DFT results

Within DFT (r2SCAN), an In atom (bonded to 5 O; 3.35 Å from the defect) at interstitial H (charge -1; as a hydroxyl; nearest metals Ga at 2.4 Å, Zn at 2.7 Å, In at 2.7 Å, Ga at 2.9 Å and Ga at 3.0 Å) in InGaZnO4 in the amorphous phase (remark: not checked against measurements; a learned potential made the glass; metals trap two of the electrons, and in HSE06 such forms are almost never as stable as charge +1; includes a lasting rearrangement of the glass; without the cell's charged background, about 0.2 eV higher per unit of positive charge; with the core hole its sign may differ) is found to have an initial-state In 1s core-level binding energy shift relative to the In average in the defect-free film of -0.03 eV and an In 1s binding energy shift without final-state effects, relative to the same atom in the absence of the defect of -0.30 eV.